Calculated properties

Q: What does r²SCAN+rVV10 give for Ba4PAt3 (Cmmm)?
A: The permittivity at 633 nm (ε1) is 2.4 and the permittivity at 633 nm (ε2) is 1.1.

Task: estimate the r2SCAN result for Ti6MoRh5 (Cmmm).
Answer: permittivity at 633 nm (ε1) 8.3 and permittivity at 633 nm (ε2) 28

Q: What does r2SCAN give for Sn4CuPt2 (R-3m, #166)?
A: The permittivity at 633 nm (ε1) is -7.3 and the permittivity at 633 nm (ε2) is 15.

Task: estimate the r2SCAN result for Ir3WV2 (P4/mmm, #123).
Answer: permittivity at 633 nm (ε1) 14 and permittivity at 633 nm (ε2) 29

Q: What does r2SCAN give for Cu3ZnTe4 (P-43m)?
A: The permittivity at 633 nm (ε1) is -1.9 and the permittivity at 633 nm (ε2) is 1.4.

Q: What does r²SCAN+rVV10 give for ScCu2Sb2O4Se2 (I4/mmm, #139)?
A: The permittivity at 633 nm (ε1) is 11 and the permittivity at 633 nm (ε2) is 3.5.

Task: estimate the r2SCAN result for AuHf3N (Cmcm, #63).
Answer: permittivity at 633 nm (ε1) 5.9 and permittivity at 633 nm (ε2) 19

Task: estimate the r2SCAN result for Tl2Pt3 (P63/mmc, #194).
Answer: permittivity at 633 nm (ε1) 3.0 and permittivity at 633 nm (ε2) 37

Task: estimate the r2SCAN result for GaZrPd2 (Pmmn, #59).
Answer: permittivity at 633 nm (ε1) 5.5 and permittivity at 633 nm (ε2) 24

Q: What does r2SCAN give for Sr3Ir2Ga3 (Cmcm)?
A: The permittivity at 633 nm (ε1) is -0.23 and the permittivity at 633 nm (ε2) is 15.

Task: estimate the r2SCAN result for Ca2Pd3AuSn4 (P-4m2).
Answer: permittivity at 633 nm (ε1) -11 and permittivity at 633 nm (ε2) 9.7

Q: What does r2SCAN give for Mn6FeCo (P4/mmm)?
A: The permittivity at 633 nm (ε1) is 4.4 and the permittivity at 633 nm (ε2) is 29.

Q: What does r2SCAN give for Au3Mg5 (I4/mcm, #140)?
A: The permittivity at 633 nm (ε1) is -24 and the permittivity at 633 nm (ε2) is 12.

Task: estimate the r2SCAN result for Mo3V8Ti (P3m1, #156).
Answer: permittivity at 633 nm (ε1) 2.1 and permittivity at 633 nm (ε2) 36

Task: estimate the r2SCAN result for TiNb4Tc5 (P4/mmm).
Answer: permittivity at 633 nm (ε1) -1.4 and permittivity at 633 nm (ε2) 48

Task: estimate the r2SCAN result for RhMn5 (Cmmm, #65).
Answer: permittivity at 633 nm (ε1) 5.8 and permittivity at 633 nm (ε2) 25